Calculated properties

We ran HSE06 on Y on Hf's site next to interstitial Cu in monoclinic HfO2 in P21/c (charge -1, spin 1/2, about C1 symmetry) (remark: this charge is never the stable one) and found that its summed spin population Σρ(Cu) is 0.26 electrons, its summed spin population Σρ(Hf) is 0.38 electrons, its summed spin population Σρ(O) is 0.36 electrons and its summed spin population Σρ(Y) is 0.00 electrons.
We ran HSE06 on Cu_Y in cubic Y2O3 (q = +1, S = 1/2, 6-fold coordinated Y site with a mean O–Y distance of 2.28 Å, approximate C1 symmetry) and found that its summed spin population Σρ(Cu) is 0.00 electrons, its summed spin population Σρ(O) is 1.03 electrons and its summed spin population Σρ(Y) is -0.03 electrons.
When the Cu_i–Ga_Si complex in low quartz (SiO2) (q = -1, S = 1/2, approximately C1 symmetry) is calculated with r2SCAN on HSE06 geometries (remark: this charge is never the stable one), the summed spin population Σρ(Cu) is 0.36 electrons, the summed spin population Σρ(Ga) is 0.00 electrons, the summed spin population Σρ(O) is 0.43 electrons and the summed spin population Σρ(Si) is 0.21 electrons.